Calculated properties

Calculations on LiAgZnGeO₄ in Pc, No. 7 with r²SCAN yield a density ρ of 5.36 g/cm3, a formation energy with respect to competing phases of 24 meV/atom and an E_coh of 4.20 eV/atom.
With r²SCAN, we obtain for HfSn3O8 in Pmmm a density ρ of 7.50 g/cm3, a formation energy with respect to competing phases of 12 meV/atom and an E_coh of 5.58 eV/atom.
Calculations on ScZrNi₆ in P-6m2, No. 187 with r²SCAN yield a density ρ of 8.01 g/cm3, a formation energy with respect to competing phases of 31 meV/atom, an E_coh of 5.08 eV/atom and a DOS at the Fermi level of 0.76 per eV per atom.
Calculations on 3R graphite (C) with r2SCAN+D4 yield a density ρ of 2.26 g/cm3, a formation energy with respect to competing phases of 0 meV/atom and a DOS at the Fermi level of 0.00 per eV per atom. Experimentally, C (phase not stated) has a density of 3.5 g/cm³ (293 K, higher of two allotrope values).
Calculations on AcCuAs₂ in Imm2, No. 44 with r2SCAN+rVV10 yield a density ρ of 8.18 g/cm3, a formation energy with respect to competing phases of -14 meV/atom, an E_coh of 4.48 eV/atom and a DOS at the Fermi level of 0.15 per eV per atom.
Calculations on HgGaS₂Cl in Pca2₁, No. 29 with r2SCAN+rVV10 yield a density ρ of 5.02 g/cm3, a formation energy with respect to competing phases of 22 meV/atom and an E_coh of 2.97 eV/atom.
Calculations on orthorhombic GeS with r²SCAN yield a density ρ of 3.96 g/cm3 and an E_coh of 3.59 eV/atom. Experimentally, it has a density of 4.24 g/cm³ (orthorhombic) and a cohesive energy of 715 kJ/mol (heats of formation).
With r²SCAN, we obtain for YAlWO5 in Pbam a density ρ of 6.94 g/cm3 and an E_coh of 6.77 eV/atom.